DFT results

At the r2SCAN, from the Fermi surface level, CN7Ti8 in Fm-3m, no. 225 shows a mean plasma energy ħω_p of 5.83 eV. According to r2SCAN, from the Fermi surface, LiPr3Rh3 in Cmcm has a mean plasma energy ħω_p of 2.89 eV. According to r2SCAN, from the Fermi surface, Zr3Al in Pm-3m has a mean plasma energy ħω_p of 3.69 eV. According to r2SCAN, from the Fermi surface, HfFeAl in Amm2 has a mean plasma energy ħω_p of 1.83 eV. At the r2SCAN, from the Fermi surface level, Ge2Ir3La in Imma, no. 74 shows a mean plasma energy ħω_p of 3.14 eV. At the r2SCAN, from the Fermi surface level, Fe3CoAl4 in P4/mmm shows a mean plasma energy ħω_p of 2.78 eV. At the r2SCAN, from the Fermi surface level, Al2GeSi3W3 in C2, no. 5 shows a mean plasma energy ħω_p of 2.83 eV. According to r2SCAN, from the Fermi surface, HoRh in Pm-3m, no. 221 has a mean plasma energy ħω_p of 4.60 eV. At the r2SCAN, from the Fermi surface level, Rh5SbSc2 in Pbam, no. 55 shows a mean plasma energy ħω_p of 2.95 eV. According to r2SCAN, from the Fermi surface, Al5La in Cmcm, no. 63 has a mean plasma energy ħω_p of 4.26 eV. According to r2SCAN, from the Fermi surface, GdCu3Al2 in Cmmm has a mean plasma energy ħω_p of 4.98 eV. At the r2SCAN, from the Fermi surface level, Al2CoNi in P4/mmm, no. 123 shows a mean plasma energy ħω_p of 6.12 eV.